Computed values

| crystal | space group | case | method | ρλ figure of merit for c-axis transport [10⁻¹⁶ Ω m²] |
|---|---|---|---|---|
| tetragonal HfZrC2 | P4/mmm | - | DFT (r2SCAN) | 29.41 |
| L1₁-ordered PtCu | - | - | DFT (r2SCAN) | 15.39 |
| tetragonal Zr2VCN2 | I4mm | on the lattice of Ti2VCN2 | DFT-PBEsol | 17.06 |
| tetragonal Pd2BC2 | I4/mmm | - | DFT (r2SCAN) | 17.05 |